When the gas-phase dissociative electron attachment e⁻ + ZnEt(OtBu) → ZnEt + OtBu⁻ is calculated with PBE0-D3(BJ)//ωB97X-D3(BJ) (remark: not checked against measurements), the thermochemical onset at 0 K is 1.93 eV. We ran r²SCAN-D4//ωB97X-D3(BJ) on the gas-phase dissociative ionization e⁻ + CH2F2 → CH2F + F⁺ + 2 e⁻ and found that its thermochemical onset at 0 K is 22.46 eV. We ran B2GP-PLYP-D3(BJ)//ωB97X-D3(BJ) on the gas-phase dissociative ionization e⁻ + ZrF3(NMe2) → ZrF3⁺ + NMe2 + 2 e⁻ (remark: not checked against measurements) and found that its thermochemical onset at 0 K is 11.90 eV. When the gas-phase dissociative ionization e⁻ + AuI2 → AuI + I⁺ + 2 e⁻ is calculated with PBE0-D3(BJ)//ωB97X-D3(BJ) (remark: not checked against measurements), the thermochemical onset at 0 K is 12.42 eV. When the gas-phase dissociative ionization e⁻ + RuH2Cl2 → RuH2Cl + Cl⁺ + 2 e⁻ is calculated with PBE0-D3(BJ)//ωB97X-D3(BJ) (remark: not checked against measurements; a species has a lower, rearranged form), the thermochemical onset at 0 K is 16.80 eV. When the gas-phase dissociative electron attachment e⁻ + MoCl(PMe3) → Mo(PMe3)⁻ + Cl is calculated with PBE0-D3(BJ)//ωB97X-D3(BJ) (remark: not checked against measurements), the thermochemical onset at 0 K is 4.97 eV. When the gas-phase dissociative electron attachment e⁻ + SiCl3(dmae) → SiCl3 + dmae⁻ (dmae: 2-dimethylaminoethoxo) is calculated with ωB97M-V//ωB97X-D3(BJ) (remark: not checked against measurements), the thermochemical onset at 0 K is 3.39 eV. We ran B2GP-PLYP-D3(BJ)//ωB97X-D3(BJ) on the gas-phase dissociative electron attachment e⁻ + Cu(acac)(C2H4) → Cu(C2H4) + acac⁻ (acac: acetylacetonato) (remark: not checked against measurements) and found that its thermochemical onset at 0 K is 2.21 eV. We ran CCSD(T)//ωB97X-D3(BJ) on electron-impact cracking of BCl2(PH3) gas to BCl(PH3)⁺ + Cl + 2e⁻ (remark: not checked against measurements) and found that its thermochemical onset at 0 K is 11.22 eV. When the gas-phase dissociative ionization e⁻ + SiMe3(dmp) → SiMe2(dmp)⁺ + CH3 + 2 e⁻ (dmp: 3-dimethylaminopropyl) is calculated with ωB97M-V//ωB97X-D3(BJ) (remark: not checked against measurements), the thermochemical onset at 0 K is 7.48 eV. When the gas-phase dissociative electron attachment e⁻ + Nb(O)Me3 → Nb(O)Me2⁻ + CH3 is calculated with B2GP-PLYP-D3(BJ)//ωB97X-D3(BJ) (remark: not checked against measurements; a ground state's spin is unsure), the thermochemical onset at 0 K is 2.18 eV. When dissociative electron capture by MnF to give Mn + F⁻ in the gas phase is calculated with CCSD(T)//ωB97X-D3(BJ) (remark: not checked against measurements), the thermochemical onset at 0 K is 1.27 eV. We ran ωB97M-V//ωB97X-D3(BJ) on the gas-phase dissociative ionization e⁻ + MoO(acac) → MoO⁺ + acac + 2 e⁻ (acac: acetylacetonato) (remark: not checked against measurements; a ground state's spin is unsure) and found that its thermochemical onset at 0 K is 12.64 eV. We ran PBE0-D3(BJ)//ωB97X-D3(BJ) on the gas-phase dissociative electron attachment e⁻ + RhCp(C2H4)2 → Rh(C2H4)2 + Cp⁻ (remark: not checked against measurements) and found that its thermochemical onset at 0 K is 1.62 eV. We ran B2GP-PLYP-D3(BJ)//ωB97X-D3(BJ) on the dissociative (e,2e) ionization of gas-phase Co(NH2)2 to NH2⁺ and neutral Co(NH2) (remark: not checked against measurements) and found that its thermochemical onset at 0 K is 14.84 eV. When dissociative electron attachment to gas-phase C2H5Cl producing CH2Cl⁻ and CH3 (parent molecule: chloroethane) is calculated with PBE0-D3(BJ)//ωB97X-D3(BJ) (remark: not checked against measurements), the thermochemical onset at 0 K is 3.19 eV. When the gas-phase DEA channel CH3CF=CH2 + e⁻ → CH3CCH2⁻ + F (parent molecule: 2-fluoropropene) is calculated with ωB97M-V//ωB97X-D3(BJ) (remark: not checked against measurements), the thermochemical onset at 0 K is 4.73 eV. We ran PBE0-D3(BJ)//ωB97X-D3(BJ) on the gas-phase dissociative electron attachment e⁻ + BH(NEtMe) → BH + NEtMe⁻ (remark: not checked against measurements) and found that its thermochemical onset at 0 K is 4.36 eV. We ran ωB97M-V//ωB97X-D3(BJ) on the gas-phase ion-pair formation e⁻ + MoEtCl → MoEt⁺ (rearranged) + Cl⁻ + e⁻ (remark: not checked against measurements) and found that its thermochemical onset at 0 K is 7.40 eV. We ran r²SCAN-D4//ωB97X-D3(BJ) on the gas-phase dissociative electron attachment e⁻ + AsCl2(SMe) → AsCl(SMe)⁻ + Cl (remark: not checked against measurements) and found that its thermochemical onset at 0 K is 1.45 eV. When dissociative electron attachment to gas-phase AsO2(OH) yielding O⁻ and AsO(OH) is calculated with B2GP-PLYP-D3(BJ)//ωB97X-D3(BJ) (remark: not checked against measurements), the thermochemical onset at 0 K is 1.43 eV. When the gas-phase ion-pair formation e⁻ + Ru(MeCp) → Ru⁺ + MeCp⁻ + e⁻ is calculated with B2GP-PLYP-D3(BJ)//ωB97X-D3(BJ) (remark: not checked against measurements; an atom's spin-orbit lowering may be too small), the thermochemical onset at 0 K is 8.91 eV. When the gas-phase dissociative ionization e⁻ + Pt(PF3)4 → Pt(PF3)3 + PF3⁺ + 2 e⁻ is calculated with B2GP-PLYP-D3(BJ)//ωB97X-D3(BJ) (remark: not checked against measurements), the thermochemical onset at 0 K is 12.66 eV. When the gas-phase dissociative electron attachment e⁻ + 4-ClC6H4NH2 → C6H4Cl (SMILES Clc1cc[c]cc1) + NH2⁻ (parent molecule: 4-chloroaniline) is calculated with r²SCAN-D4//ωB97X-D3(BJ) (remark: not checked against measurements), the thermochemical onset at 0 K is 3.67 eV.